Calculated properties

- WMn₂Ga(110) (space group Fm-3m, No. 225), thickness t = 8.3 Å: PET-OMat-S (machine-learned potential) surface energy 2.2 J m-2
- As2Se3 (space group C2/m): PBEsol computed widest band gap in the vicinity of the Fermi level 0.595 eV, computed occupied-unoccupied gap 0.595 eV; vs lab value: As2Se3 (amorphous): optical gap 1.73 eV (optical absorption and reflectivity)
- Zr₄NiSn (space group P4/mcc, No. 124), neutral Vac_{Sn}, supercell of 24 atoms: HISS DOS near EF (about ±0.4 eV) 0.791 states/eV per atom
- Hf₂Ta₂S₅Se₃ (space group P3m1, No. 156), neutral S_{Se} (site 2 of 3), supercell of 36 atoms: HSE06+D3(BJ) DOS near EF (about ±0.4 eV) 0.284 states/eV per atom
- GaAlBAs₃(010) (space group Cm, No. 8), thickness t = 3.8 Å: WC VBM depth below vacuum 5.2 eV
- Hg2Zn5Cd3S2Te8 (space group P1): GAM effective mass of electrons 0.05 m₀
- Cu4ICl3 (space group P-43m): LDA reciprocal of the direction-averaged inverse hole effective mass 0.692 m₀, polycrystalline shear modulus in the Voigt-Reuss-Hill approximation 11.09 GPa, Young's modulus (Voigt–Reuss–Hill average) 31.43 GPa, highest Γ-point phonon frequency of the simulation cell 257.4 1/cm, alloy formation enthalpy from the F-43m parent compounds CuI and CuCl 18.70 meV/atom, Poisson's ratio from the Hill-averaged bulk and shear moduli 0.417
- PdSe2 (space group P21/c), Ag substituting for Pd, 1 in 12: LDA (remark: doubtful: it includes the strain energy of another functional's geometry) substitution energy -0.1 eV
- Si₄C (space group C2, No. 5), As_{Si} (site 4 of 5), sublattice concentration 1/32: HSE06 (remark: doubtful: it includes the strain energy of another functional's geometry) substitution energy 1.7 eV
- scheelite SrWO4 (space group I41/a), (101) surface, 9.8 Å film: PBEsol surface energy 0.6 J m-2
- Ga₂BP₃(010) (space group Cm, No. 8), thickness t = 5.4 Å: HISS CBM depth below vacuum 5.8 eV
- La₂MnPt₉ (space group P4/mmm, No. 123), neutral Vac_{Pt} (site 3 of 4), supercell of 24 atoms: TM DOS near EF (about ±0.4 eV) 0.662 states/eV per atom, electron spin polarization in an energy window around EF 9.00 %, M_tot per cell 9.146 Bohr magnetons, largest atomic spin magnetic moment 3.921 Bohr magnetons